Formula & Case & Method & Remark & Result \\
\hline
bare Ru(10-10) & inhibitor layer of butanethiol (bound by BuSH → C4H9S* + ½ H2), 0.92 nm² cell & RPBE//r2SCAN+rVV10 & r2SCAN+rVV10 missed its lab check on layers' densities and losses; its electronic state is in doubt & full-layer coverage, until sites run out or further molecules gain over 2.0 eV less than the first 4.4 molecules per nm² \\
amorphous HfO2 with 6.7 OH per nm² & inhibitor layer of CF3C2H4SH (bound by CF3C2H4SH + OH* → C3H4SF3* + H2O), 1.19 nm² cell & HSE06-D3(BJ)//r2SCAN+rVV10 & r2SCAN+rVV10 missed its lab check on layers' densities and losses; one patch of a glass that a learned potential made & full-layer coverage, until sites run out or further molecules gain over 0.5 eV less than the first 3.3 molecules per nm² \\
native oxide of Co metal (wurtzite CoO(0001) model, 5.7 bridging OH groups per nm²) & inhibitor layer of ethanol (bound by EtOH + OH* → C2H5O* + H2O), 1.40 nm² cell & rev-vdW-DF2//r2SCAN+rVV10 & r2SCAN+rVV10 missed its lab check on layers' densities and losses; this method nearly closes the oxide's gap & full-layer coverage, until sites run out or further molecules gain over 0.9 eV less than the first 5.7 molecules per nm² \\
bare W(110) surface & inhibitor layer of (tert-butyl)(dimethylamino)dimethylsilane (bound by SiMe2(tBu)(NMe2) → SiC8H20N* + ½ H2), 1.48 nm² cell & RPBE//r2SCAN+rVV10 & r2SCAN+rVV10 missed its lab check on layers' densities and losses; its electronic state is in doubt & full-layer coverage, until sites run out or further molecules gain over 0.9 eV less than the first 2.0 molecules per nm² \\
distorted bare cubic TaN(100) surface & inhibitor layer of butylphosphonic acid (bound by BuPO3H2 → PC4H10O3* + ½ H2), 1.54 nm² cell & RPBE//r2SCAN+rVV10 & r2SCAN+rVV10 missed its lab check on layers' densities and losses; its electronic state is in doubt; r2SCAN+rVV10's magnetism here may be an artefact & full-layer coverage, until sites run out or further molecules gain over 1.9 eV less than the first 5.2 molecules per nm² \\
bare CoSi2(111), ending in a Si-Co-Si trilayer & inhibitor layer of aniline (bound by aniline → C6H6N* + H*), 1.10 nm² cell & rev-vdW-DF2//r2SCAN+rVV10 & r2SCAN+rVV10 missed its lab check on layers' densities and losses & full-layer coverage, until sites run out or further molecules gain over 0.6 eV less than the first 3.6 molecules per nm² \\
bare TiN(100) & inhibitor layer of (dimethylamino)dimethyl(3,3,3-trifluoropropyl)silane (bound by SiMe2(C2H4CF3)(NMe2) → SiC7H15NF3* + ½ H2), 1.78 nm² cell & optB88-vdW//r2SCAN+rVV10 & r2SCAN+rVV10 missed its lab check on layers' densities and losses; this layer may not form & full-layer coverage, until sites run out or further molecules gain over 0.5 eV less than the first 1.7 molecules per nm² \\
amorphous TiO$_2$ surface with an OH density of 4.1 nm⁻² & inhibitor layer of trimethoxy(propyl)silane (bound by Si(nPr)(OMe)3 + H* → SiC5H13O2* + CH4O), 1.46 nm² cell & ωB97M-V//r2SCAN+rVV10 & r2SCAN+rVV10 missed its lab check on layers' densities and losses; one patch of a glass that a learned potential made; sensitive to the site & full-layer coverage, until sites run out or further molecules gain over 0.9 eV less than the first 2.0 molecules per nm² \\
uncovered t-W$_2$N(001), β-Mo$_2$N prototype & inhibitor layer of (dimethylamino)trimethylsilane (bound by SiMe3(NMe2) → SiC5H14N* + ½ H2), 1.46 nm² cell & r2SCAN+rVV10 & this method missed its lab check on layers' densities and losses; the slab has a lower form & full-layer coverage, until sites run out or further molecules gain over 1.3 eV less than the first 2.0 molecules per nm² \\